DFT results

compound	space group	system	theory	remark	phonon-limited resistivity at 300 K [μΩ cm]	experimental value
AlScZr2	P4mm	-	r²SCAN	-	63.3	-
Au2Ag2SnSb	R3m	-	r²SCAN	-	27.7	-
HfZnGa2	P4/mmm	-	r²SCAN	-	8.4	-
PdNiGe	P4/nmm	-0.5% uniaxial strain along [001]	r²SCAN	-	11.5	-
Sc3Ga4Si2	P-62m	-	PBEsol	-	39.0	-
bcc tantalum	-	+2.4% uniaxial strain along [111]	r²SCAN	doubtful: two programs disagree under PBEsol	15.7	unstrained Ta (bcc, Im-3m): resistivity = 12.4 μΩ cm (293 K)
RuAl7	P-1	-	r²SCAN	-	29.1	-
Ta3VC2Si2	Pm	-	PBEsol	-	29.5	-
TaSi	Immm	-	PBEsol	-	29.2	-
Y4ZnAl3	P4/mmm	-	PBEsol	-	25.0	-
YCu3P	P4mm	-	r²SCAN	-	14.7	-
WP4	C2/c	-	PBEsol	doubtful	31.9	-
PtAg2	I4/mmm	-	PBEsol	-	3.3	-
Sr2OsGa	R3m	-	PBEsol	-	27.5	-
AgO (silver(II) oxide)	P42/mmc	-	PBEsol	-	77.5	-
Ta3B2	P4/mbm	-	PBEsol	-	8.6	-